AgPdNi$_3$ in C2/c / r2SCAN+rVV10 (remark: doubtful: it includes the strain energy of another functional's geometry) / Pd$_4$Ag–Ni$_4$Ag mixing energy (Immm endmembers as reference): 37.95 meV per atom
Ag$_2$Pd$_3$Ni$_5$ in C2 / r2SCAN+rVV10 (remark: doubtful: it includes the strain energy of another functional's geometry) / Pd$_4$Ag–Ni$_4$Ag mixing energy (Immm endmembers as reference): 39.13 meV per atom